Computed values

Calculations on SnSiO4 [Cmmm] (+4.5% shear strain between [100] and [010]) with rigid-ion Morse (force field) yield a lowest ω$_{opt}$(Γ) (< 0 if imaginary) of -216.7 1/cm.
With PET-MAD-S 1.6 (machine-learned potential), we obtain for Hf1 Zr1 [Cm] a lowest ω$_{opt}$(Γ) (< 0 if imaginary) of 69.57 1/cm.
Calculations on Cu2NiAg [F-43m] with PET-OMat-S (machine-learned potential) yield a lowest ω$_{opt}$(Γ) (< 0 if imaginary) of 152.9 1/cm.
With PET-OMat-S (machine-learned potential), we obtain for Ba2 Cd1 La2 O6 [I4/mmm] a lowest ω$_{opt}$(Γ) (< 0 if imaginary) of -144.3 1/cm.
Calculations on Ge3 In2 O6 [I4/mmm] with PBEsol yield a lowest ω$_{opt}$(Γ) (< 0 if imaginary) of -184.0 1/cm.
With PBE, we obtain for As1 I2 K1 Sr2 [P$\bar{6}$m2] a lowest ω$_{opt}$(Γ) (< 0 if imaginary) of 39.94 1/cm.
With PBEsol, we obtain for K1 Li1 O6 Ta2 [R3] a lowest ω$_{opt}$(Γ) (< 0 if imaginary) of 82.16 1/cm, an ε$_{∞}$ (isotropic average) of 3.448, an orientationally averaged refractive index in the long-wavelength limit of 1.857 and a birefringence Δn (n$_{e}$ − n$_{o}$) of -0.395.
With PBEsol, we obtain for CdHgSe2 [P3m1] (-3% biaxial strain in the (11-20) plane) a lowest ω$_{opt}$(Γ) (< 0 if imaginary) of 21.66 1/cm.
With MACE-MPA-0 (machine-learned potential), we obtain for Cd1 Cu1 O2 [P3m1] a lowest ω$_{opt}$(Γ) (< 0 if imaginary) of 48.13 1/cm.
Calculations on AuCu3-type YSn$_{3}$ with r²SCAN yield a lowest ω$_{opt}$(Γ) (< 0 if imaginary) of 62.68 1/cm.
With LDA, we obtain for AlInN2 [P3m1] a lowest ω$_{opt}$(Γ) (< 0 if imaginary) of 144.6 1/cm.
With PBE, we obtain for In3 Ni2 [P$\bar{3}$m1] (-2% (0001) biaxial strain) a lowest ω$_{opt}$(Γ) (< 0 if imaginary) of 110.2 1/cm.
With PET-OMAD-S (machine-learned potential), we obtain for beta-Pd$_{3}$Mg a lowest ω$_{opt}$(Γ) (< 0 if imaginary) of 141.2 1/cm.
With LDA, we obtain for O6 Sr2 Ti1 Zr1 [P4mm] a lowest ω$_{opt}$(Γ) (< 0 if imaginary) of -55.91 1/cm, an ε$_{∞}$ (isotropic average) of 5.176, an orientationally averaged refractive index in the long-wavelength limit of 2.275 and a birefringence Δn (n$_{e}$ − n$_{o}$) of -0.064.
Calculations on Ge1 Si1 [P$\bar{3}$m1] (+2.4% (0001) biaxial strain) with PBEsol yield a lowest ω$_{opt}$(Γ) (< 0 if imaginary) of 53.44 1/cm.
With GFN1-xTB (tight binding), we obtain for Ge3Si5 [Cmm2] (+0.8% uniaxial strain along [010]) a lowest ω$_{opt}$(Γ) (< 0 if imaginary) of 73.95 1/cm.
Experiment gives SiO2 (quartz, P3121) at ambient pressure a refractive index of 1.544 (optical frequencies) and a size of the birefringence of 0.009 (approximate value). Experiment gives SiO2 (α-quartz, P3121) at ambient pressure an electronic permittivity of 2.4. With r²SCAN, we obtain for α-quartz silica (at 3 GPa) a lowest ω$_{opt}$(Γ) (< 0 if imaginary) of 142.9 1/cm, an ε$_{∞}$ (isotropic average) of 2.460, an orientationally averaged refractive index in the long-wavelength limit of 1.568 and a birefringence Δn (n$_{e}$ − n$_{o}$) of 0.010.
With SevenNet-0 (machine-learned potential), we obtain for Mg1 Pt4 Sn1 [F$\bar{4}$3m] a lowest ω$_{opt}$(Γ) (< 0 if imaginary) of -54.04 1/cm.
Calculations on HfZrO4 [Cmmm] (+3% biaxial strain in the (001) plane) with PBEsol yield a lowest ω$_{opt}$(Γ) (< 0 if imaginary) of 110.6 1/cm, an ε$_{∞}$ (isotropic average) of 4.895 and an orientationally averaged refractive index in the long-wavelength limit of 2.212.
With GFN1-xTB (tight binding), we obtain for Al3 In1 P4 [P$\bar{4}$3m] (uniaxial ε_[001] = +1%, ε$_{⊥}$ = 0) a lowest ω$_{opt}$(Γ) (< 0 if imaginary) of 80.03 1/cm.
With PBEsol, we obtain for Al5As2Sb3 [I-4m2] (+0.5% biaxial strain in the (001) plane) a lowest ω$_{opt}$(Γ) (< 0 if imaginary) of 53.18 1/cm.
Calculations on Lu1 Ni2 Si2 [I4/mmm] (ε$_{biax}$ = -3% in the (001) plane, all other strains zero) with PBEsol yield a lowest ω$_{opt}$(Γ) (< 0 if imaginary) of 158.1 1/cm.
With GFN1-xTB (tight binding), we obtain for hexagonal close-packed iridium (at 15 GPa) a lowest ω$_{opt}$(Γ) (< 0 if imaginary) of 78.41 1/cm.
Calculations on orthorhombic silicon disulfide [Ibam] with r2SCAN+D3(BJ) yield a lowest ω$_{opt}$(Γ) (< 0 if imaginary) of 81.09 1/cm.